{"compound": "Al₃AsInSb₃", "space_group": "P3m1", "system": "keeping the InGa₃AsSb₃ lattice", "method": "PBEsol", "calculated bandgap [eV]": 0.00}
{"compound": "Fe₃P₂Ti₂", "space_group": "R3m", "method": "RPA@r2SCAN", "formation energy per atom [eV/atom]": -0.61}
{"compound": "Y3Rh2Ag", "space_group": "P4/mmm", "method": "r²SCAN", "electron-phonon resistivity at 300 K [μΩ cm]": 13.8}
{"compound": "MgAu3", "space_group": "I4/mmm", "method": "r2SCAN+SOC", "calculated bandgap [eV]": 0.00}